Computed values

- Sn3S4 (R-3m), (0001) surface: r2SCAN+rVV10 work function 5.49 eV